Computed values

Q: What does r2SCAN with HSE06 band edges give for a F-for-O substitution in orthorhombic BaAl$_{4}$O$_{7}$ (#62) (4c position, (x, y, z) = (0.34, 0.25, 0.71)) (remark: further charges may be stable)?
A: The E(+/−) - E$_{VBM}$ is 5.35 eV and the E$_{CBM}$ - E(+/−) is 0.68 eV.

Task: estimate the DD-RSH-CAM result for interstitial Al in ceria (CeO$_{2}$).
Answer: E(3+/2+) - E$_{VBM}$ 3.25 eV and E$_{CBM}$ - E(3+/2+) 1.70 eV

Q: What does r2SCAN meta-GGA give for the (110) CuMg₃O₄ surface (Pm3̄m) (CuMgO₂ termination above Mg₂O₂ and, on the other side, Mg₂O₂ termination above CuMgO₂)?
A: The surface energy γ̄ (mean of top and bottom surfaces) is 2.24 J m⁻² and the azimuthally averaged mean surface stress (tensile > 0) is 1.8 N/m.

Q: What does r2SCAN meta-GGA give for a Cl-for-S substitution paired with a Zn vacancy in zinc blende ZnS (remark: the host may rearrange around Cl_S–v_Zn(+1))?
A: The binding energy E$_{b}$ (energy released on pairing) for (Cl$_{S}$-V$_{Zn}$)$^{+}$ from Cl$_{S}^{+}$ + V$_{Zn}^{0}$ is 0.82 eV.

Q: What does r2SCAN with HSE06 band edges give for a F-for-O substitution in monoclinic La$_{2}$SiO$_{5}$ (#15) (4e site at (0, 0.25, 0.25), most favorable growth conditions for the defect)?
A: The energy of formation for net charge +1 with the electron chemical potential at the VBM is -3.58 eV and the energy of formation for net charge 0 with the electron chemical potential at the VBM is 1.40 eV.

Q: What does r2SCAN+rVV10 give for the (111) surface of Ag3NbSe2S2 (Cmm2) (ending in Ag (out of Ag2Se) over S, from the bulk band edges)?
A: The ionisation energy is 4.78 eV.

Task: estimate the r2SCAN+rVV10 with HSE06 band edges result for S on P's site in Ba3Sn2P4 (P21/c) (site 4e at 0.07 0.68 0.2, in the growth that favours it most) (remark: further charges may be stable).
Answer: defect formation energy with E$_{F}$ halfway between the VBM and CBM 0.52 eV

Q: What does r2SCAN with HSE06 band edges give for As on Ge's site in rutile GeO2 (P42/mnm) (in the growth that favours it most) (remark: further charges may be stable)?
A: The energy of formation for net charge +1 with the electron chemical potential at the VBM is -1.99 eV and the energy of formation for net charge -1 with the electron chemical potential at the VBM is 5.41 eV.

Q: What does r2SCAN meta-GGA give for the (001) orthorhombic ErPtAl surface (#62) (Er termination above Pt)?
A: The surface energy is 1.64 J m⁻².

Q: What does HSE06 hybrid DFT give for a Cu vacancy in hexagonal Y$_{3}$CuSiS$_{7}$ (#173) (remark: further charges may be stable)?
A: The E(+/−) - E$_{VBM}$ is 0.31 eV and the E$_{CBM}$ - E(+/−) is 2.44 eV.

Task: estimate the r2SCAN with HSE06 band edges result for a La-for-Hg substitution in tetragonal MgHgZn$_{2}$S$_{4}$ (#121) (under the most favorable growth conditions for the defect) (remark: further charges may be stable).
Answer: defect formation energy with E$_{F}$ halfway between the VBM and CBM 1.59 eV

Q: What does r2SCAN meta-GGA give for a neutral Ni vacancy in tetragonal SrNi$_{4}$Zn$_{8}$ (#139) (Ni-rich regime)?
A: The formation energy of the unrelaxed defect is 1.51 eV and the change in net magnetic moment is 0.0 Bohr magnetons.

Q: What does r2SCAN meta-GGA give for a neutral Si vacancy in hexagonal LaCuSi (#194) (Si-rich regime)?
A: The ΔE$_{f}$ is 2.65 eV.

Task: estimate the r2SCAN with HSE06 band edges result for a Mg-for-Y substitution in orthorhombic SrY$_{2}$O$_{4}$ (#62) (Wyckoff 4c, x = 0.08, y = 0.25, z = 0.39, in the chemical potential limit that most favors the defect).
Answer: defect formation energy with E$_{F}$ halfway between the VBM and CBM 0.33 eV

Task: estimate the r2SCAN+rVV10 result for the (001) monoclinic Na(CH$_{4}$ON$_{2}$)Cl·H$_{2}$O surface (#5) (H termination above O, from the bulk band edges).
Answer: CBM depth below vacuum 0.69 eV

Q: What does r2SCAN+rVV10 give for the (4-3-11) surface of Sc7CBr12 (R3) (ending in Br (out of ScBr) over Br, ScBr (out of Sc2Br), Br (out of ScBr), Sc (out of Sc2Br), Br, Br, ScBr, C, Br, Sc (out of ScBr) and Br and, on the other side, ending in Br (out of ScBr) over Br, ScBr (out of Sc2Br), Br, Sc (out of ScBr), Sc (out of Sc2Br), Br, Br, ScBr, C, Br, Sc (out of ScBr) and Br)?
A: The surface energy γ̄ (mean of top and bottom surfaces) is 0.40 J m⁻² and the azimuthally averaged mean surface stress (tensile > 0) is -0.1 N/m.